At the DFT (PBEsol) level, Sr2TaN3 [C2/c] shows a heat of formation of -1.2 eV/atom. At the HSE06 hybrid DFT level, rhombohedral SnInAu₂ [R3m] shows a calculated energy gap of 0.0 eV. According to r2SCAN meta-GGA, tetragonal Sc₄AsS₃(100) [I4/mmm] (film thickness 13.1 Å) has a mean nearest-neighbour distance of 2.583 Å, a distance between the top and bottom atomic planes of the slab of 11.14 Å and a minimum nearest-neighbour distance of 2.502 Å. At the r2SCAN meta-GGA level, a neutral missing Mg atom in cubic PtMgTe [F4̄3m] (calculated in a cell of 24 atoms) shows an average nearest-neighbor outward relaxation at the defect site of 0.117 Å and a largest host-atom relaxation distance of 0.117 Å. At the r2SCAN+SOC level, cubic ScBaO₃ [Pm3̄m] shows a density of states N(E) averaged over approximately EF ± 0.4 eV of 1.007 states/eV per atom. According to HSE06 hybrid DFT, Sn-site Ge in rhombohedral SnIn₃Au₃ [R3̄] (1 in every 4 substituted) has a density of states N(E) averaged over approximately EF ± 0.4 eV of 0.334 states/eV per atom. At the HSEsol level, rhombohedral scandium(III) telluride(112̄0) [R3̄] (film thickness 7.0 Å) shows a calculated lowest direct bandgap of 1.823 eV. At the DFT-LDA level, trigonal Ge₃SeTe₂(112̄0) [P3m1] (film thickness 10.2 Å) shows a calculated energy gap of 0.7 eV. According to r2SCAN meta-GGA, monoclinic NiCoRu(100) [C2/m] (film thickness 5.2 Å) has a density of states N(E) averaged over approximately EF ± 0.2 eV of 1.145 states/eV per atom, a spin polarization P close to the Fermi level of -21.95 % and a highest spin moment of any atom of 2.066 μ_B. According to LAK, monoclinic Sn₂GeSi₄C₃ [Cm] has a calculated energy gap of 0.0 eV. According to PET-OMat-S (machine-learned potential), Eu-site La in cubic PtEuGe [P2₁3] (1 in every 8 substituted) has a substitution energy E_sub of -0.3 eV. At the HSE06 hybrid DFT level, Ni3In [P63/mmc] shows a density of states N(E) averaged over approximately EF ± 0.4 eV of 0.367 states/eV per atom, a spin polarization P close to the Fermi level of -34.77 % and a highest spin moment of any atom of 0.671 μ_B. According to vdW-DF3-opt1, a neutral Al-on-Ta antisite defect (site 2 of 2) in monoclinic AlMoTa₂N₂ [P2₁/m] (24-atom supercell, referenced to the pure elements) (remark: doubtful: it includes the strain energy of another functional's geometry) has a formation energy E_f of 0.2 eV. According to DFT (PBEsol), rhombohedral GaTa₄TeSe₃S₄ [R3m] has a calculated energy gap of 0.0 eV. At the DFT (PBEsol) level, tetragonal Pd₄Te(110) [P4̄2₁c] (film thickness 11.4 Å) shows a calculated energy gap of 0.0 eV. According to HSEsol, tetragonal Mn₃Si₄ [I4/mmm] has a density of states N(E) averaged over approximately EF ± 0.2 eV of 0.208 states/eV per atom, a spin polarization P close to the Fermi level of -71.89 % and a highest spin moment of any atom of 1.232 μ_B.